First-principles data

We ran r2SCAN on BaMg(SeO$_4$)$_2$ in R-3, No. 148 and found that its valence-band separation E$_{v1}$ − E$_{v2}$ is 0.00 eV.